Simulation summary

- FeCa2O3Cl (P4/nmm), +1% biaxial strain in the (001) plane: PBEsol magnetic moment per atom 0.60 μB per atom
- Al10WTi (P312), +0.5% biaxial strain in the (0001) plane: PBEsol (remark: doubtful) magnetic moment per atom 0.04 μB per atom
- CrCs3O8 (I-42m): PBEsol magnetic moment per atom 0.08 μB per atom
- Ru2Co5Ni3 (P3m1): r2SCAN magnetic moment per atom 1.19 μB per atom